rev-vdW-DF2 predicts that the dissociation of adsorbed AlH(CH₃O) into adsorbed AlH and CH₃O on the Al-terminated Al₃Ta(110) surface (remark: the saddle has no imaginary mode on a rigid slab) has an Al-O separation at the saddle point for the dissociating bond of 3.45 Å, a net Bader charge of the adsorbate at the transition state of -1.12 e and a zero-point energy correction to the forward activation energy of -0.04 eV. HSE06 predicts that V_O near the a-SiO₂/a-InGaZnO₄ interface, model 2 (1.3 Å into the amorphous InGaZnO4 from interface 2, total charge +1, reaction: H in the O vacancy → the vacancy + H on a nearby anion) (remark: one path at one site in one model; not checked against measurements) has a forward reaction barrier of 0.98 eV. r²SCAN+rVV10 gives the reaction SiH2Cl2(g) → SiHCl2* + H* (dissociative adsorption) at neighbouring atoms of two dimers in one row (bare Si and bare Si) on otherwise hydrogen-covered silicon (001)-(2×1) surface (in-plane supercell area 2.36 nm²) (remark: not checked against measurements) an adsorption energy of the reactant before it reacts (negative values mean binding) of -0.38 eV and an energy of the product relative to the separated reactants of -2.59 eV. scalar-relativistic MP2 predicts that a neutral Ni atom interacting with a neutral Cd atom in vacuum (pair energy minus the sum of the isolated-atom energies, lowest state found) (remark: not checked against measurements; less sure, as one determinant describes the pair poorly; far from CCSD(T), as second order isn't enough) has an interatomic potential at 1.6 Å of 8.125 eV. LAK on r²SCAN geometries predicts that Zr-substituted InGaZnO₄ (R3m, 11.1% of the Ga sublattice, 1.4×10²¹ cm⁻³) (Ga/Zn layer-ordered crystal, periodic neutral dopants, pristine r2SCAN cell, no SOC) (remark: the same calculation in HSE06 missed its lab check) has a m_opt,∥c (undoped host, RBA, matched electron concentration) of 0.518 m₀ and a m*_opt ⊥ c (undoped host, rigid bands, same n) of 0.444 m₀. LC-ωPBE-D3(BJ)/SMD//B3LYP-D4 gives the scission of the Si-N bond of Si(NH₂)₂(OH)-N(SiH₃)₂ (a Si3N4 model cluster) by HF₂⁻ in aqueous solution (microsolvated by 3 extra waters, 1 mol/L etchant, associative route) (remark: this method missed its lab check; in ωB97M-V/SMD it lies below a neighboring minimum, so is no barrier from that side) a Gibbs free energy change from the isolated reactants to the second transition state (involving 2 H transfers) at 25 °C of 23.1 kJ mol⁻¹. transition-state theory on r²SCAN+rVV10 gives the reaction C5HF6O2* + H2O → Hhfac + OH* at a full inhibitor layer of hexafluoroacetylacetone (enol) (bound by Hhfac → C5HO2F6* + ½ H2; 2.7 per nm²) on bare Cu(111) (1.48 nm² cell, gas at 10 Pa) (remark: this method missed its lab check on layers' densities and losses; includes a rearrangement of the surface) an Arrhenius activation energy at 250 °C, relative to the adsorbed state of 0.59 eV, a log10 of the pre-exponential factor for the reaction from the adsorbed state in s⁻¹ at 250 °C of 11.9 and a lg(k/s⁻¹) for the reaction starting from the adsorbed state, 250 °C of 6.2. r²SCAN+rVV10 gives the reaction C2H2(g) → C2H2* (addition to dangling bonds; one C atom bonds to each site) at two neighbouring top atoms (bare Si and bare Si) on otherwise H-covered 4H-SiC(0001) (0.98 nm² cell) (remark: not checked against measurements; its electronic state is in doubt) an energy of the product relative to the separated reactants of -4.37 eV. r²SCAN+rVV10 predicts that the monoclinic HfO₂ (P21/c) (011) surface (bare, lowest termination found) (remark: not checked against measurements) has a surface energy of 1.98 J/m². B3LYP-D4/C-PCM gives the fourth intermediate in the aqueous cleavage of the Si-N bond of SiF3-N(SiH3)2 (a cluster model of silicon nitride) by water (helped by HF) (3 further explicit waters, etchant at 1 mol/L, associative path; at this point: adduct) a Si-N bond distance (bond to the leaving group) of 2.022 Å, a Si–O distance to the incoming group of 1.762 Å and an entering group–reaction centre–leaving group bond angle of 88 °. r²SCAN-D4/SMD//B3LYP-D4 predicts that the aqueous oxidation of the Si-Si bond of SiH-Si under the dimer of a nine-atom cage cut from Si(100) and capped with H (a cluster model of silicon) by HO2⁻ (stepwise oxidation mechanism, 3 additional explicit waters, etchant concentration 1 mol/L) (remark: this method missed its lab check) has a ΔG_RC relative to isolated reactants (T = 25 °C) of 16.5 kJ mol⁻¹, an intermediate Gibbs free energy w.r.t. reactants at infinite separation (unbroken bond, 25 °C) of 5.7 kJ mol⁻¹, a relative free energy ΔG of transition state 2 (Si–O formation with rupture of Si–Si and O–O) at 25 °C with the separated reactants taken as zero of 7.7 kJ mol⁻¹ and a relative Gibbs energy of the post-reaction complex (25 °C, separated reactants as zero) of -478.0 kJ mol⁻¹. ωB97M-V//ωB97X-D3(BJ) predicts that gaseous ZnMeCl (name: chloro(methyl)zinc) has an energy of the optimised cation relative to the vertically ionised molecule of -0.59 eV.